Calculated properties

The titanium-oxygen pair (Ti_{Si}–O_{i}) in 4H-SiC (4H polytype, charge +1, spin 1/2, on the quasi-cubic site of Si, about Cs symmetry, nucleus: C with 3 Si at 1.86 to 1.89 Å and 1 Ti at 2.01 Å, 3.03 Å from the atom with the most spin) was studied in r2SCAN on HSE06 geometries (remark: in a test radical the isotropic part was over 25% off the all-electron value), where its isotropic HFCC for ¹³C equals 6.83 MHz and its dipolar ¹³C hyperfine coupling constant T (A∥ = a_iso + 2T) equals 4.33 MHz.